Computed values

Ir2NpP2 [P4/nmm, No. 129], Ir-193 Mossbauer data by r2SCAN => mean isomer shift against Ir metal -0.13 mm/s
As2P3TeY6 [C2/m, No. 12] by r2SCAN => field gradient Vzz (As) -0.43 ×10²¹ V/m², field gradient's asymmetry (As) 0.92, quadrupole coupling size (As) 3.26 MHz, highest NQR line (As) 1.85 MHz, field gradient Vzz (Te) 1.65 ×10²¹ V/m², field gradient's asymmetry (Te) 0.71
SrCa8Sb6 [R-3] by r²SCAN+rVV10 shifted to the HSE06 gap => computed onset above band gap 0.90 eV, onset of direct absorption at 10 per μm 2.57 eV, direct absorption at 589 nm 0.015 per μm, efficiency of an ideal solar cell 0.5 μm thick by direct absorption 8.2 %
Sc5Sn2 [C2/c] by r2SCAN => formation energy -0.46 eV/atom